According to one-shot HSE06 on r²SCAN+rVV10 orbitals and geometries, a substrate-free ZrO2 film 6 cation layers thick, cut parallel to the (010) plane of the monoclinic P21/c crystal (NH3 adsorbed on both faces, 2 per 27 Å² on each) (remark: not checked against measurements; sensitive to the arrangement of H; the k-mesh can miss a band edge) has a mean electron affinity χ of the two faces, referenced to the bulk conduction band minimum of 0.24 eV. According to HSE06 on r²SCAN+rVV10 geometries, a free-standing (011) slab of polar orthorhombic (Pca21) Hf0.5Zr0.5O2 with 8 cation layers (polar axis c, Hf and Zr in alternate planes, in-plane lattice relaxed, with areas as cut, with 1 × (OH⁻ added on the positive face and H⁺ added on the negative face) per 37 Å² cell) (remark: not checked against measurements; sensitive to the arrangement of H; the k-mesh can miss a band edge) has an EA (bulk band edge, positive polar face) of 2.42 eV and an electron affinity of the P− face measured from the bulk EC of 1.26 eV. At the HSE06 on r²SCAN+rVV10 geometries level, a free-standing (010) film of 6 cation layers cut from polar orthorhombic (Pca21) HfO2 (polar axis c, with 2 HF taken up on each face per 26 Å² cell) (remark: not checked against measurements; sensitive to the arrangement of H; the k-mesh can miss a band edge) shows a mean electron affinity χ of the two faces, referenced to the bulk conduction band minimum of 2.54 eV.